Simulation summary

Q: What does r²SCAN+rVV10 give for a top Ti atom (originally bonded to 5 O) carrying 1 acnac (the surface has 1 H on its O atoms; acnac = 4-iminopent-2-en-2-olate) on clean anatase TiO2 (101) slab (1.55 nm² supercell) (remark: a state may be metastable)?
A: The Bader charge of the Ti atom is 2.34 e, the Σq_Bader over the ligands is -0.52 e, the outward shift of the Ti atom is 0.10 Å, the shortest Ti–surface bond length is 1.87 Å and the Nb(Ti–surface), remaining is 4.

Task: estimate the r²SCAN result for a Ti atom occupying a Sn lattice site in Zn2SnO4 [P4_122].
Answer: net atomic charge of Ti from Bader analysis, defect charge state 0 2.34 e

Q: What does r²SCAN give for a Ti atom occupying an Al lattice site in rhombohedral perovskite LaAlO3?
A: The net atomic charge of Ti from Bader analysis, defect charge state +1 is 2.32 e, the net atomic charge of Ti from Bader analysis, defect charge state 0 is 2.01 e and the net atomic charge of Ti from Bader analysis, defect charge state -1 is 1.79 e.